Simulation summary

Task: estimate the r2SCAN+U result for PbMn3(PO4)3 in Imma.
Answer: compression modulus 107 GPa

Task: estimate the r2SCAN result for MnAs2 in Pa-3.
Answer: compression modulus 82 GPa

Q: What does r2SCAN+U give for CuPtO3 in P-1?
A: The compression modulus is 171 GPa.

Q: What does r2SCAN give for CaTaN2 in R-3m?
A: The compression modulus is 215 GPa.

Q: What does r2SCAN+U+rVV10 give for LiCrF6 in Pna2_1?
A: The compression modulus is 22 GPa.

Q: What does r2SCAN give for BaCu2SnS4 (copper barium tin sulfide) in P3_121?
A: The compression modulus is 59 GPa.

Q: What does r2SCAN give for Cs2K in P4_2/mnm?
A: The compression modulus is 2 GPa.

Task: estimate the r2SCAN result for Ca3Ag4ZnAs4S12 in R3.
Answer: compression modulus 25 GPa

Q: What does r2SCAN give for Li3Sn7Te10 in P4/mmm?
A: The compression modulus is 40 GPa.

Q: What does r2SCAN+U give for CoVO4 in Cmcm?
A: The compression modulus is 122 GPa.

Q: What does r2SCAN give for Ba2Au2Si in Cmcm?
A: The compression modulus is 40 GPa.

Q: What does r2SCAN give for YSb3Si4As16Te12 in P1?
A: The compression modulus is 16 GPa.

Task: estimate the r2SCAN result for Sc3CoGa2 in P4/mmm.
Answer: compression modulus 90 GPa

Q: What does r2SCAN give for Ti5Re3Ru in I4mm?
A: The compression modulus is 205 GPa.

Q: What does r2SCAN+U give for Rh2Mo3O12 in Pbcn?
A: The compression modulus is 42 GPa.

Task: estimate the r2SCAN+D4 result for Sb2As2OSe2S3 in P21.
Answer: compression modulus 18 GPa

Task: estimate the r2SCAN result for Mg2ZnO3 in I4/mmm.
Answer: compression modulus 175 GPa

Q: What does r2SCAN give for orthorhombic SrTcO3?
A: The compression modulus is 187 GPa.

Q: What does r2SCAN+rVV10 give for NaLiIn2Te4 in R-3m?
A: The compression modulus is 35 GPa.

Q: What does r2SCAN give for Ag2AuAl in F-43m?
A: The compression modulus is 124 GPa.

Q: What does r2SCAN+rVV10 give for Li8HgCd3S8 in Cmm2?
A: The compression modulus is 50 GPa.

Q: What does r2SCAN give for MgVO2 in R-3m?
A: The compression modulus is 178 GPa.

Q: What does r2SCAN+rVV10 give for BaIn2Se4 in Pnma?
A: The compression modulus is 59 GPa.

Task: estimate the r2SCAN+rVV10 result for Y4GaS3 in I4/mmm.
Answer: compression modulus 87 GPa

Task: estimate the r2SCAN+U result for Mg3NiV4P16O48 in P2.
Answer: compression modulus 69 GPa

Q: What does r2SCAN+rVV10 give for Sr3Mg2RuO3 in P4/nmm?
A: The compression modulus is 94 GPa.

Task: estimate the r2SCAN result for ErNi2Al in P6_3/mmc.
Answer: compression modulus 102 GPa

Q: What does r2SCAN give for HfOsIrAl in F-43m?
A: The compression modulus is 243 GPa.

Q: What does r2SCAN give for MgTiTa2N4 in P-3m1?
A: The compression modulus is 283 GPa.

Task: estimate the r2SCAN+U result for Rb2NiTeO6 in P-3m1.
Answer: compression modulus 40 GPa

Q: What does r2SCAN give for Sn2Ir3O10 in Cmmm?
A: The compression modulus is 253 GPa.

Q: What does r2SCAN give for RbHf9N10 in P-6m2?
A: The compression modulus is 216 GPa.